formula & space group & method & remark & density [g/cm³] & lab value \\
\hline
Co$_{4}$Ni$_{5}$ & I4/m, #87 & DFT-r2SCAN & - & 9.12 & - \\
Sr$_{2}$PdAu$_{4}$Ge$_{3}$ & P$\bar{4}$m2, #115 & DFT-r2SCAN & - & 9.99 & - \\
Sr$_{2}$FeHfO$_{6}$ & C2/m, #12 & r2SCAN+U & - & 6.67 & - \\
Y$_{2}$RhAs$_{2}$ & P6$_{3}$/mmc, #194 & DFT-r2SCAN & - & 6.51 & - \\
Sr$_{2}$GaMoO$_{6}$ & P2$_{1}$/c, #14 & r2SCAN+U & - & 5.99 & - \\
NdTeO3Br & P4/nmm & r2SCAN+rVV10 & - & 6.66 & - \\
FeInCrF$_{6}$ & C2, #5 & r2SCAN+U & - & 3.80 & - \\
Ag3ZnGa6 & P-3m1 & DFT-r2SCAN & elastically unstable & 7.92 & - \\
CaAgRuF$_{6}$ & P4$_{2}$nm, #102 & DFT-r2SCAN & - & 4.44 & - \\
Pb$_{2}$ZrTiO$_{6}$ & Cc, #9 & DFT-r2SCAN & - & 7.89 & - \\
Ce$_{2}$ThS$_{5}$ & Pnma, #62 & DFT-r2SCAN & - & 5.83 & - \\
MnS$_{6}$F$_{2}$ & C2/m, #12 & r2SCAN+rVV10 & - & 2.85 & - \\
PTeO$_{5}$ & Pnma, #62 & DFT-r2SCAN & - & 4.35 & - \\
Ba$_{3}$YPd$_{2}$O$_{9}$ & P6$_{3}$/mmc, #194 & DFT-r2SCAN & - & 6.46 & - \\
γ-Nb$_{5}$Si$_{3}$ & - & DFT-r2SCAN & - & 7.02 & density 7.05 g/cm³ (hexagonal, stabilized by carbon, nitrogen and boron) \\
Zr$_{5}$Al$_{3}$S & P6$_{3}$/mcm, #193 & DFT-r2SCAN & - & 5.30 & - \\
Mg2Ir3Ge & R-3m & DFT-r2SCAN & - & 12 & - \\
BaLa2F8 & C2/m & DFT-r2SCAN & elastically unstable & 5.35 & - \\
pyrite-type PdS$_{2}$ & - & DFT-r2SCAN & elastically unstable & 5.44 & PdS2 (orthorhombic, Pbca): density 4.71 g/cm³ \\
TiMoAl$_{2}$ & P4/mmm, #123 & DFT-r2SCAN & elastically unstable & 5.34 & - \\
Ba2Sr5CaRh & I4mm & DFT-r2SCAN & - & 3.13 & - \\
AlCr$_{3}$VSe$_{8}$ & R3m, #160 & DFT-r2SCAN & - & 5.13 & - \\
AgZr(BO3)2 & C2/c & DFT-r2SCAN & - & 4.75 & - \\
NiPt$_{2}$Zn & I4/mmm, #139 & DFT-r2SCAN & - & 15.6 & - \\